First-principles data

crystal  symmetry  functional  rms vibrational amplitude of hafnium along a single axis at T = 0 K [Å]  rms vibrational amplitude of phosphorus along a single axis at T = 0 K [Å]  rms vibrational amplitude of sulfur along a single axis at T = 0 K [Å]
HfP4S12  I41/a, no. 88  r2SCAN  0.036  0.051  0.060